Calculated properties

## bilayer of HfSSe (S-Hf-Se from the bottom) on HfSSe (Se-Hf-S from the bottom) in AcB CaB stacking, sites lettered from the bottom, anions in capitals
rev-vdW-DF2 with spin-orbit coupling results
remark: not checked against measurements
mean electrostatic potential at the upper layer's atoms minus the lower's: -18.2 mV

## antiparallel bilayer PbBr2 (CdI2 structure) in AbC AcB stacking, sites lettered from the bottom, anions in capitals
HSE06 on r2SCAN+rVV10 geometries results
remark: not checked against measurements
mean electrostatic potential at the upper layer's atoms minus the lower's: -34.9 mV

## bilayer WSi2N4 in the parallel AbBcBbA BcCaCcB configuration, under a vertical pressure of 4 GPa, sites lettered from the bottom, anions in capitals
HSE06 on r2SCAN+rVV10 geometries results
remark: not checked against measurements
mean electrostatic potential at the upper layer's atoms minus the lower's: 233.1 mV

## In2S3/In2S3 bilayer with α-In2Se3-type layers, sixfold sides facing each other and stacking sequence AbBcA BaCcB, under a vertical pressure of 4 GPa, sites lettered from the bottom, anions in capitals
HSE06 on r2SCAN+rVV10 geometries results
remark: not checked against measurements; a layer's own planes slip at some shifts, so it may keep its form only by symmetry
mean electrostatic potential at the upper layer's atoms minus the lower's: -9.1 mV

## 2L GaS in the parallel AbbA BccB structure, under a vertical pressure of 2 GPa, sites lettered from the bottom, anions in capitals
HSE06 on r2SCAN+rVV10 geometries results
remark: not checked against measurements
mean electrostatic potential at the upper layer's atoms minus the lower's: -15.0 mV